a-In–Ga–Zn–O with cation ratio In:Ga:Zn = 5:1:6, Zn atom (neighbours O at 1.90, 1.93 and 1.96 Å; nearest metal Zn at 2.97 Å; 1.92 Å from the defect) with the most spin in its sphere at an O vacancy (charge +1; the missing O was bonded to 4 Zn; nearest metals Zn at 1.8 Å, Zn at 1.8 Å, Zn at 1.9 Å, Zn at 2.1 Å and Ga at 3.4 Å) / LAK on r²SCAN geometries (remark: not checked against measurements; a learned potential made the glass; it may ionize in a larger cell; the isotropic part lacks core polarization; this form is never the stable one in HSE06) / isotropic value of the ⁶⁷Zn hyperfine A tensor 140 MHz / smallest-magnitude ⁶⁷Zn A-tensor principal component 130 MHz / ⁶⁷Zn hyperfine tensor eigenvalue of second-largest magnitude 134 MHz / ⁶⁷Zn hyperfine principal value (largest in magnitude) 157 MHz
beta-gallium sesquioxide (space group C2/m), nearest-neighbor C$_\text{O}$–F$_\text{O}$ pair, charge 0, spin 1/2, on the O site with 3 Ga at a mean 1.91 Å and the O site with 3 Ga at a mean 1.87 Å, about C1 symmetry, nucleus: Ga with 3 O at 1.87 to 1.91 Å and 1 C at 1.89 Å, 1.89 Å from the atom with the most spin / PBEsol on HSE06 geometries (remark: this charge is never the stable one; the isotropic part lacks core polarization) / isotropic hyperfine parameter a(⁶⁹Ga) -167 MHz / ⁶⁹Ga anisotropic hyperfine parameter b (A∥ = a + 2b) 6.41 MHz
wurtzite gallium mononitride (space group P6$_3$mc), nearest-neighbor Sn$_\text{Ga}$–V$_\text{N}$ pair, charge +2, atom: Sn with 3 N at 2.10 to 2.11 Å, part of the defect / r²SCAN ΔSCF (remark: such values missed their lab check, which had only other elements) / Sn 3d binding energy minus that of tin substituting for gallium in charge state +1 -0.02 eV / Sn 3d BE shift due to initial-state effects, relative to the Sn-on-Ga defect at q = +1 0.31 eV / Sn 3d XPS shift due to final-state effects (referenced to tin substituting for gallium in the +1 charge state) -0.33 eV
the reaction CHCOH* → COH* + CH* on Ni(111) / optB88-vdW//rev-vdW-DF2 (remark: not checked against measurements) / ΔE$_{rxn}$ (species adsorbed separately) -0.04 eV
the reaction Zn(C2H5)2F* + MoO2F* → MoO2(C2H5)F* + Zn(C2H5)F* on Mo(110) / harmonic transition-state theory on r²SCAN+rVV10//rev-vdW-DF2 (remark: the same calculation in rev-vdW-DF2 missed its lab check on barriers; the barrier may be far too high, as the path may not begin at the reactant's lowest pose; only an estimate, as no saddle converged) / log10 of the backward rate constant in site⁻¹ s⁻¹ at 300 °C and unit coverages 1.9
amorphous InGaZnO$_4$ generated with a cooling rate of 3 K/ps, Zn atom (bonded to 4 O; 3.09 Å from the defect) at an O vacancy (charge +2; the missing O was bonded to 1 In and 2 Ga; nearest metals Ga at 2.4 Å, Zn at 2.7 Å, Ga at 2.7 Å, In at 2.8 Å and Zn at 2.8 Å) / HSE06 on r²SCAN geometries (remark: such values missed their lab check; a learned potential made the glass) / ⁶⁷Zn quadrupolar coupling constant C_Q 33.8 MHz
wz-GaN with a cation-site Er concentration of 16.7%, fully relaxed, single Ga$_{40}$Er$_8$N$_{48}$ SQS / HSE06 (remark: not checked against measurements) / piezoelectrically stiffened longitudinal sound velocity along the c axis 6.70 km s⁻¹
non-crystalline HfO$_2$ layer over a non-crystalline Al$_2$O$_3$ underlayer, Hf atom (bonded to 5 O at 2.01 to 2.26 Å; 2.0 Å from the defect's centre; 2.1 Å into the amorphous HfO2 from the interface) at an O vacancy (charge +1; spin moment 1 μB; 3.1 Å into the amorphous HfO2 from the interface) in a stack / PBEsol ΔSCF on HSE06 geometries (remark: atoms' shifts narrowly missed their lab check; one small model of the interface; the mean of any spin-split line; the frozen core made Hf's shifts 21% too large in test molecules) / Hf 4f core-electron binding energy shift (ΔCEBE), zeroed at the interior average of the amorphous HfO$_2$ film without the defect 0.27 eV
amorphous InGaO_x (In/Ga = 1/1), H atom (neighbours Ga at 1.98 Å (which has 3 O); nearest O at 2.51 and 2.60 Å; H at 0.843 Å) at an O vacancy holding two H (charge +1; as H2; the missing O was bonded to 3 Ga; nearest metals Ga at 1.8 Å, Ga at 2.2 Å, Ga at 2.3 Å, Ga at 3.3 Å and In at 3.4 Å) / LAK on r²SCAN geometries (remark: a learned potential made the glass; it may ionize in a larger cell; this form is never the stable one in HSE06) / spin-up minus spin-down s-electron count in the atomic PAW sphere 0.013 electrons
SiHCH$_3$(ads) → CH$_3$(ads) + SiH(ads) on Mo$_3$Si(110) with Si termination / harmonic transition-state theory on r²SCAN+rVV10//rev-vdW-DF2 (remark: the same calculation in rev-vdW-DF2 missed its lab check on barriers) / decadic logarithm of the forward rate coefficient in s⁻¹ at 200 °C -0.9 / decadic logarithm of the forward rate coefficient in s⁻¹ at 300 °C 1.4 / decadic logarithm of the forward rate coefficient in s⁻¹ at 400 °C 3.1 / log10 of the backward rate constant in site⁻¹ s⁻¹ at 300 °C and unit coverages 4.0
a free-standing (110) film of 4 cation layers cut from tetragonal (P42/nmc) ZrO2, indexed on a 3.6 × 3.6 × 5.2 Å cell, with 2 × (O replaced by 2 F) on each face per 26 Å² cell / r²SCAN+rVV10 (remark: not checked against measurements) / parent bulk phase energy with the monoclinic (P21/c) bulk set to zero 60.9 meV per cation
pristine Cu(111), inhibitor layer of benzenethiol (bound by PhSH → C6H5S* + ½ H2), 1.48 nm² supercell / RPBE//r²SCAN+rVV10 (remark: r2SCAN+rVV10 missed its lab check on layers' densities and losses) / differential reaction energy per molecule between coverages of 4 and 4.7 nm⁻² 0.06 eV
gas-phase fragmentation of the CoF anion to F⁻ and neutral Co / ωB97M-V//ωB97X-D3(BJ) (remark: not checked against measurements) / dissociation energy at 0 K 2.95 eV
Te diffusion along the Σ9 (221)[1$\bar{1}$0] STGB in fcc Ag / RPBE (remark: the same calculation in r2SCAN missed its lab check; may depend on the cell's width) / activation energy in the easiest direction minus the bulk value -0.51 eV / minimum Q$_{gb}$ plus segregation energy, relative to lattice diffusion -0.78 eV
gaseous SnF3I⁻, doublet, anion of: trifluoroiodotin / ωB97X-D3(BJ) / minimum Sn–F distance between central atom and ligand 1.956 Å / max. central atom-ligand distance d(Sn-F) 1.989 Å / R_Sn–I 2.912 Å / smallest fluorine–tin–fluorine angle 97 degrees / largest F–Sn–F bond angle 98 degrees / F-Sn-I bond angle (min.) 100 degrees
reaction CCN* → CN* + C* on Al-terminated θ-CuAl$_2$(001) / harmonic transition-state theory on rev-vdW-DF2 (remark: this method missed its lab check on barriers; the surface itself rearranges; a lower minimum than the products' lies just after the saddle) / log10 of the backward rate constant in site⁻¹ s⁻¹ at 300 °C and unit coverages 3.6